Calculated properties

CdZnPb2As4 in I-4 by PET-MAD-S 1.6 (machine-learned potential) => elastic stiffness c44 31.78 GPa, maximum zone-centre vibrational frequency of the computational cell 224.8 1/cm, Poisson's ratio (Voigt–Reuss–Hill average) 0.306, polycrystalline longitudinal elastic wave velocity vl 3.568 km/s, S-wave velocity of the polycrystalline material 1.886 km/s, Debye temperature ΘD from the average sound velocity 206.2 K